First-principles data

When a ScAu contact to InGaP$_{2}$(001) is calculated with r2SCAN with HSE06 band edges (remark: this method failed its lab check), the Schottky barrier Φ$_{n}$ is 0.70 eV and the Schottky barrier Φ$_{p}$ is 1.04 eV.

We ran r2SCAN+rVV10 with HSE06 band edges on Pm-3m NdCd(110) on R3m BaTiO3(11-20) (remark: this method failed a lab check: a barrier's change between two metals on one substrate; 4f levels left out) and found that its Schottky barrier Φ$_{n}$ is 0.21 eV and its Schottky barrier Φ$_{p}$ is 3.45 eV.

When the NiAl(110) (Pm$\bar{3}$m)/BaTiO$_{3}$(11$\bar{2}$0) (R3m) contact is calculated with r2SCAN+rVV10 with HSE06 band edges (remark: this method failed a lab check: a barrier's change between two metals on one substrate), the Schottky barrier Φ$_{n}$ is 0.19 eV and the Schottky barrier Φ$_{p}$ is 3.47 eV.

We ran r2SCAN+rVV10 with HSE06 band edges on P4/nmm ZrS(001) on P4/nmm NdOBr(001) (remark: this method failed a lab check: a barrier's change between two metals on one substrate; 4f levels left out) and found that its Schottky barrier Φ$_{n}$ is 1.10 eV and its Schottky barrier Φ$_{p}$ is 4.40 eV.